Simulation summary

We ran r²SCAN on SrO (space group R-3m) and found that its E_ST(h⁺) is 0.40 eV and its STH level depth is 1.32 eV.

When orthorhombic Ir3O14Pb4Pt (space group Pmna) is calculated with r²SCAN, the crystallographic density D_x is 11.11 g/cc, the energy relative to the most stable decomposition products is -4 meV atom⁻¹, the cohesive energy (E_coh) is 4.61 eV/atom and the Fermi-level density of states is 0.31 per eV per atom.

We ran HSE06 on monoclinic NbO5Ta (space group Cc) and found that its calculated smallest valence-to-conduction band separation at the same k-point is 4.54 eV.

We ran r2SCAN+rVV10 on monoclinic BaS4Sn2Sr (space group Pc) and found that its formation energy from the elements is -1.51 eV/atom.

When monoclinic Ca3Ga2P4 (space group C2/c) is calculated with HSE06, the calculated bandgap is 1.68 eV.

We ran r²SCAN on monoclinic Ca2ErO6Ta (space group Pc) and found that its mean atomic volume is 12.9 Å³ per atom.

When trigonal Cs2SSc2Te3 (space group P3m1) is calculated with r2SCAN+rVV10, the crystallographic density D_x is 4.89 g/cc, the energy relative to the most stable decomposition products is 43 meV atom⁻¹ and the cohesive energy (E_coh) is 4.14 eV/atom.

When cubic AlGeZr6 (space group Fm-3m) is calculated with r²SCAN, the total magnetic moment per atom is 0.00 μ_B/atom.

We ran r2SCAN+rVV10 on the (100) surface of Cs2PtTe3 (space group P21/m) and found that its ionisation potential from a semi-local functional is 3.40 eV and its EA (semi-local DFT) is 2.41 eV.

When orthorhombic Mo3Ti5 (space group Pmm2) is calculated with r²SCAN, the formation energy from the elements is -0.04 eV/atom.

When the (11-1) surface of CsZn4Ga5Se12 (space group P1) (another cut) is calculated with r2SCAN+rVV10, the E_surf is 0.60 J/m2.

When triclinic F24PtV5 (space group P-1) is calculated with r2SCAN+rVV10 (remark: the magnetic order is undecided), the total magnetic moment per atom is 0.03 μ_B/atom.

We ran r²SCAN on rhombohedral AlCo4Si3 (space group R3) (remark: the magnetic order is undecided) and found that its highest magnetic moment on any atom is 0.61 Bohr magnetons, its magnetic polarization J is 0.00 T, its absolute spin polarisation at the Fermi level is 0.00 % and its min(E_non-FM) − E_FM is -2 meV per magnetic atom.

When triclinic Ag2Hg2S4SeSi (space group P1) is calculated with r²SCAN, the calculated bandgap is 0.75 eV.

We ran HSE06 on monoclinic CrNaO4Ti (space group P21/m) and found that its calculated bandgap is 3.71 eV.

We ran RPBE on epsilon-Cu3Sb(001) and found that its adsorption energy of atomic oxygen at the GGA-RPBE level is 1.25 eV.